PET-OMAD-S (machine-learned potential) run on RuB2 in Pmmn, C substituting for B, 1 in 16 finished: substitution energy = 1.79 eV
DFT-PBEsol run on PtCu5 in Cmmm, (010) facet, film 16.1 angstroms in thickness (remark: doubtful: the k-mesh, or the interpolation on it, may be too coarse) finished: density of states within about 0.2 eV of the Fermi level = 0.362 states/eV per atom
PET-OMat-S (machine-learned potential) run on InN (indium nitride), titanium on the indium site, 1 out of 18 finished: substitution energy = -3.12 eV
DFT-PBEsol run on W2C (ditungsten carbide) in Pbcn, boron on the carbon site, 1 out of 8 finished: substitution energy = -0.18 eV
DFT-PBEsol run on Sc2Ni2Sn in P4/mbm, (100) facet, film 3.5 angstroms in thickness finished: density of states within about 0.2 eV of the Fermi level = 0.794 states/eV per atom
DFT-PBEsol run on TiSiO4 (titanium orthosilicate) in Cmmm, (100) facet, film 15.6 angstroms in thickness finished: electron affinity = 6.60 eV
DFT-PBEsol run on SnC (tin carbide) in I-4m2, -1.5% biaxial strain in the (001) plane finished: lattice constant a = 3.502 Å, lattice constant c = 5.096 Å
DFT-PBEsol run on SrPdCdGa2 in P4/nmm, (110) facet, film 4.4 angstroms in thickness finished: work function = 3.14 eV
DFT-PBE run on TaNbWSe4S2, neutral Se vacancy (site 2 of 4) in a sheet, 27-atom cell finished: computed widest gap near the Fermi level = 0.561 eV, computed gap between filled and empty levels = 0.000 eV
HSEsol run on Al5P3As2 in Imm2, (100) surface, 7.9 Å film finished: computed band gap = 1.96 eV
DFT-PBEsol run on Ru2CoNi in Pmmm, (110) facet, film 6.3 angstroms in thickness finished: surface energy = 2.45 J/m²
PET-OMat-S (machine-learned potential) run on ZrTiGeSi3 in C2 finished: volume = 16.0 Å³ per atom
DFT-PBEsol run on Mg3FeF8 in Cmmm, neutral vacancy on the fluorine sublattice (site 1 of 3), 24-site supercell, all Δμ = 0 relative to the elemental phases finished: defect formation energy = 5.87 eV
r2SCAN+D3(BJ) run on NbWSe4 in P-6m2 finished: density of states within about 0.4 eV of the Fermi level = 0.394 states/eV per atom
r2SCANh run on BaSrTiPbO6 in Cm finished: computed band gap = 2.89 eV
WC run on Pb2SSe in R-3m, neutral selenium-on-lead antisite, 28-site supercell, all Δμ = 0 relative to the elemental phases (remark: doubtful: it includes the strain energy of another functional's geometry) finished: defect formation energy = 2.00 eV
DFT-PBE run on In3Al2AsP4 in P1, titanium on the indium site (site 1 of 3), 1 out of 9 finished: lattice constant a = 4.089 Å, lattice constant b = 5.811 Å, lattice constant c = 10.84 Å, mean distance from the doped site to its 4 nearest neighbours = 2.451 Å, change in volume per atom = -0.945 %
DFT-PBEsol run on Sc2Ga2YN5 in I-4m2 finished: lattice constant a = 3.377 Å, lattice constant c = 23.94 Å, density = 4.724 g/cm³, mean distance to the nearest neighbour = 2.050 Å, mean distance from Sc to its 4 nearest neighbours = 2.085 Å
DFT-PBE run on Ta2AsP in P-6m2, (11-20) facet, film 10.0 angstroms in thickness finished: work function = 4.19 eV
DFT-PBE run on Li4Cl3Br in Cmmm, S substituting for Cl (site 2 of 2), 1 in 12 finished: substitution energy = 3.13 eV
DFT (LDA) run on Mg2TiGeO6 in R3 finished: volume = 9.7 Å³ per atom
DFT-PBE run on monoclinic aluminum niobate in C2/m, (100) facet, film 17.5 angstroms in thickness finished: electron affinity = 4.40 eV
DFT-PBEsol run on WTiSi2 in Imm2, neutral oxygen interstitial, 32-atom host supercell finished: density of states within about 0.4 eV of the Fermi level = 0.495 states/eV per atom
DFT-PBEsol run on TaNb3Mo2 in P-3m1, (11-20) facet, film 9.1 angstroms in thickness finished: work function = 4.59 eV